DFT results

NiCuC4N4, neutral C vacancy in a sheet, 20-atom cell, from the pure elements by GGA-PBEsol => defect formation energy 3.00 eV
alpha-potassium lutetium double tungstate, neutral O monovacancy (VO) (site 4 of 4), 24-atom cell, from the pure elements by r²SCAN => defect formation energy 5.90 eV
As1 Ga1 In3 P3 [Amm2], neutral Ga on the As site (GaAs), 32-atom cell, from the pure elements by r²SCAN => defect formation energy 2.22 eV
Lu5Si3O [Fmmm], neutral O vacancy, 36-atom cell, from the pure elements by HSE (remark: doubtful: it includes the strain energy of another functional's geometry) => defect formation energy 6.03 eV
Au3 Ca4 Sb1 [I4/mmm], neutral Sb monovacancy (VSb), 32-atom cell, from the pure elements by r²SCAN (remark: doubtful) => defect formation energy 2.22 eV
Gd1 In1 Mg1 [P$\bar{6}$2m], neutral Ar interstitial (Ar$_{i}$), 27-atom cell, from the pure elements by r²SCAN (remark: doubtful: it includes the strain energy of another functional's geometry) => defect formation energy 5.33 eV
I6 In1 Y1, neutral I monovacancy (VI) in a sheet, 32-atom cell, from the pure elements by r²SCAN => defect formation energy 2.05 eV
Al3 In3 P1 Sb5 [P3m1], neutral P on the Al site (PAl) (site 2 of 3), 36-atom cell, from the pure elements by MS-B86bl => defect formation energy 1.90 eV
Hf1 In1 Se2 [R3m], neutral Se monovacancy (VSe) (site 1 of 2), 28-atom cell, from the pure elements by GGA-PBEsol => defect formation energy 3.43 eV
Cu1 Ge1 Rh2 [Fm$\bar{3}$m], neutral Cu on the Ge site (CuGe), 32-atom cell, from the pure elements by TPSS (remark: doubtful: it includes the strain energy of another functional's geometry) => defect formation energy 1.80 eV
monoclinic tungsten diphosphide, neutral Cu interstitial (Cu$_{i}$), 36-atom cell, P-rich by HSE (remark: doubtful: it includes the strain energy of another functional's geometry) => defect formation energy 2.26 eV
Cs1 Cu1 Na2 O2 [I4/mmm], neutral Cu monovacancy (VCu), 30-atom cell, from the pure elements by r²SCAN+D4 => defect formation energy 1.40 eV
Mg1 S1 Se7 Zn7 [Cm], neutral Mg interstitial (Mg$_{i}$), 32-atom cell, from the pure elements by MACE-MPA-0+D3(BJ) (machine-learned potential) => defect formation energy 1.12 eV
Al8 Hf3 Nb1 [R3m], neutral Al monovacancy (VAl) (site 2 of 4), 48-atom cell, from the pure elements by r²SCAN+SOC (remark: doubtful: it includes the strain energy of another functional's geometry) => defect formation energy 1.10 eV
Ba2Mg2Sb2O [P63/mmc], neutral Sb vacancy, 42-atom cell, from the pure elements by SevenNet-l3i5 (machine-learned potential) => defect formation energy 2.59 eV
In9 Mg2 Sr1 [P4/mmm], neutral In on the Mg site (InMg), 24-atom cell, from the pure elements by HSE (remark: doubtful: it includes the strain energy of another functional's geometry) => defect formation energy 0.29 eV